Simulation summary

FrCs4HBr4 [I4/m] by DFT-PBEsol → m_e* 0.61 m0